First-principles data

| Crystal | System | Method | Remark | Result |
|---|---|---|---|---|
| methylated a-SiO$_{2}$ (SiOCH model) with 2.8 Si-CH$_{3}$ and 1.4 OH per nm² | Si2H6 adsorbed, surface cell area 1.45 nm² | transition-state theory on optB88-vdW//r2SCAN+rVV10 | not checked against measurements; one patch of a glass that a learned potential made; the slab may have a lower form | Arrhenius parameter E$_{a}$ of molecular desorption at 250 °C 0.49 eV; log10[k$_{des}$,mol (s⁻¹)] at 150 °C 9.3; log10[k$_{des}$,mol (s⁻¹)] at 250 °C 10.4; log10[k$_{des}$,mol (s⁻¹)] at 350 °C 11.2; log10[k$_{des}$,mol (s⁻¹)] at 450 °C 11.7 |
| a-Si$_{3}$N$_{4}$ with an areal density of 4.3 per nm² for NH$_{2}$ and 4.3 per nm² for NH | bis(ethylcyclopentadienyl)ruthenium adsorbed on a full inhibitor layer of pivalic acid (bound by tBuCOOH + NH2* → C5H9O2* + NH3; 3.4 per nm²), less one molecule per cell,, surface cell area 1.16 nm² | transition-state theory on optB88-vdW//r2SCAN+rVV10 | not checked against measurements; one patch of a glass that a learned potential made; the slab has a lower form; with estimated vibrations | Arrhenius parameter E$_{a}$ of molecular desorption at 250 °C 1.00 eV; log10[k$_{des}$,mol (s⁻¹)] at 150 °C 6.3; log10[k$_{des}$,mol (s⁻¹)] at 250 °C 8.6; log10[k$_{des}$,mol (s⁻¹)] at 350 °C 10.2 |
| pristine TiN(100) | WOCl4 adsorbed, surface cell area 1.16 nm² | transition-state theory on rev-vdW-DF2//r2SCAN+rVV10 | not checked against measurements | Arrhenius parameter E$_{a}$ of molecular desorption at 250 °C 4.34 eV; log10[k$_{des}$,mol (s⁻¹)] at 150 °C -33.1; log10[k$_{des}$,mol (s⁻¹)] at 250 °C -23.2; log10[k$_{des}$,mol (s⁻¹)] at 350 °C -16.5; log10[k$_{des}$,mol (s⁻¹)] at 450 °C -11.7 |
| a-Al$_{2}$O$_{3}$ with an OH site density of 7.2 sites/nm² | MoOCl4 adsorbed on a full inhibitor layer of acetic acid (bound by AcOH + OH* → C2H3O2* + H2O; 5.4 per nm²), less one molecule per cell,, surface cell area 1.11 nm² | transition-state theory on rev-vdW-DF2//r2SCAN+rVV10 | not checked against measurements; one patch of a glass that a learned potential made; the reference layer relaxed to a lower form; the slab has a lower form; with estimated vibrations | Arrhenius parameter E$_{a}$ of molecular desorption at 400 °C 0.66 eV; log10[k$_{des}$,mol (s⁻¹)] at 250 °C 10.3; log10[k$_{des}$,mol (s⁻¹)] at 400 °C 11.7; log10[k$_{des}$,mol (s⁻¹)] at 550 °C 12.6 |
| clean W(110) | methoxo(methyl)bis(methylcyclopentadienyl)hafnium adsorbed on a full inhibitor layer of aniline (bound by aniline → C6H6N* + ½ H2; 2.0 per nm²), less one molecule per cell,, surface cell area 1.48 nm² | transition-state theory on optB88-vdW//r2SCAN+rVV10 | not checked against measurements; with estimated vibrations | Arrhenius parameter E$_{a}$ of molecular desorption at 250 °C 1.70 eV; log10[k$_{des}$,mol (s⁻¹)] at 150 °C 1.9; log10[k$_{des}$,mol (s⁻¹)] at 250 °C 5.7; log10[k$_{des}$,mol (s⁻¹)] at 350 °C 8.4 |
| bare amorphous HfO2 | RuO4 adsorbed, 1.19 nm² cell | transition-state theory on HSE06-D3(BJ)//r2SCAN+rVV10 | not checked against measurements; one patch of a glass that a learned potential made | Arrhenius parameter E$_{a}$ of molecular desorption at 250 °C 1.15 eV; log10[k$_{des}$,mol (s⁻¹)] at 150 °C 3.4; log10[k$_{des}$,mol (s⁻¹)] at 250 °C 6.0; log10[k$_{des}$,mol (s⁻¹)] at 350 °C 7.8; log10[k$_{des}$,mol (s⁻¹)] at 450 °C 9.1 |
| clean Ru(0001) | methoxo(methyl)bis(methylcyclopentadienyl)hafnium adsorbed on a full inhibitor layer of butylphosphonic acid (bound by BuPO3H2 → PC4H10O3* + ½ H2; 5.7 per nm²), less one molecule per cell,, surface cell area 1.57 nm² | transition-state theory on r2SCAN+rVV10 | not checked against measurements; the reference layer relaxed to a lower form; with estimated vibrations | Arrhenius parameter E$_{a}$ of molecular desorption at 250 °C 0.63 eV; log10 of the prefactor of molecular desorption in s⁻¹ at 250 °C 18.8; log10[k$_{des}$,mol (s⁻¹)] at 150 °C 11.2; log10[k$_{des}$,mol (s⁻¹)] at 250 °C 12.7 |
| clean Mo(110) | MoO2Cl2 adsorbed on a full inhibitor layer of acetic acid (bound by AcOH → C2H3O* + O* + ½ H2; 3.9 per nm²), less one molecule per cell,, surface cell area 1.54 nm² | transition-state theory on rev-vdW-DF2//r2SCAN+rVV10 | not checked against measurements; with estimated vibrations | Arrhenius parameter E$_{a}$ of molecular desorption at 400 °C 2.14 eV; log10[k$_{des}$,mol (s⁻¹)] at 250 °C -2.5; log10[k$_{des}$,mol (s⁻¹)] at 400 °C 2.2; log10[k$_{des}$,mol (s⁻¹)] at 550 °C 5.1 |
| clean Cu(111) | ethanethiol adsorbed, surface cell area 0.88 nm² | transition-state theory on rev-vdW-DF2//r2SCAN+rVV10 | this method missed its lab check on desorption | Arrhenius parameter E$_{a}$ of molecular desorption at 250 °C 0.64 eV; log10[k$_{des}$,mol (s⁻¹)] at 150 °C 8.6; log10[k$_{des}$,mol (s⁻¹)] at 250 °C 10.1; log10[k$_{des}$,mol (s⁻¹)] at 350 °C 11.1; log10[k$_{des}$,mol (s⁻¹)] at 450 °C 11.8 |
| a-Ta$_{2}$O$_{5}$ with an OH site density of 4.7 sites/nm² | bis(ethylcyclopentadienyl)ruthenium adsorbed on a full inhibitor layer of butanethiol (bound by BuSH + OH* → C4H9S* + H2O; 3.1 per nm²), less one molecule per cell,, surface cell area 1.27 nm² | transition-state theory on optB88-vdW//r2SCAN+rVV10 | not checked against measurements; one patch of a glass that a learned potential made; the slab has a lower form; with estimated vibrations | Arrhenius parameter E$_{a}$ of molecular desorption at 250 °C 1.59 eV; log10[k$_{des}$,mol (s⁻¹)] at 150 °C -0.7; log10[k$_{des}$,mol (s⁻¹)] at 250 °C 2.9; log10[k$_{des}$,mol (s⁻¹)] at 350 °C 5.4 |
| amorphous MoO$_{3}$ slab with a surface OH density of 4.1 per nm², modeling the native oxide on molybdenum | bis(acetylacetonato)dicarbonylruthenium adsorbed, surface cell area 1.46 nm² | transition-state theory on HSE06-D3(BJ)//r2SCAN+rVV10 | not checked against measurements; one patch of a glass that a learned potential made | Arrhenius parameter E$_{a}$ of molecular desorption at 250 °C 1.17 eV; log10[k$_{des}$,mol (s⁻¹)] at 150 °C 5.8; log10[k$_{des}$,mol (s⁻¹)] at 250 °C 8.5; log10[k$_{des}$,mol (s⁻¹)] at 350 °C 10.3; log10[k$_{des}$,mol (s⁻¹)] at 450 °C 11.6 |